Co2PdGeSi2 (space group P4/mmm), at 6 GPa by DFT (r2SCAN) → theoretical band gap 0.00 eV
HgGaSe2 (space group I4/mcm), P = 8 GPa by SCAN → theoretical band gap 0.00 eV
C10H14O4Pt (space group P-1), (001) in-plane biaxial strain of -1.6% by DD-RSH-CAM → theoretical band gap 5.45 eV
BaEu2Cu6Al3 (space group C2/m), (010) in-plane biaxial strain of +3.6% by HSE12s → theoretical band gap 0.00 eV
ZrTaFe2Ir2Ga2 (space group P-4m2) by DFT (r2SCAN) → theoretical band gap 0.00 eV
SiO2 (space group P21), +4.5% shear strain between [100] and [010] by DFT (LDA) → theoretical band gap 5.83 eV [experiment: unstrained SiO2 (phase not stated): band gap 9.0 eV (300 K)]
InAl7As7Bi (space group Cm) by evGW0@r2SCAN → theoretical band gap 1.36 eV
Nb3Ru (space group Pm-3n), +1% uniaxial deformation along [111] by DFT (r2SCAN) → theoretical band gap 0.00 eV
In2GaP2As (space group Cm) by B3LYP → theoretical band gap 1.39 eV
AuCl3 (gold(III) chloride) (space group P21/c), (001) in-plane biaxial strain of +1% by evGW@r2SCAN → theoretical band gap 4.50 eV
GaCuS2 (space group R-3m) by hybrid DFT (HSE06) → theoretical band gap 1.62 eV [experiment: GaCuS2 (I-42d): band gap 2.4 eV]
KLiTlAs (space group R3m), on the lattice of KLiTlSb by hybrid DFT (HSE06) → theoretical band gap 0.85 eV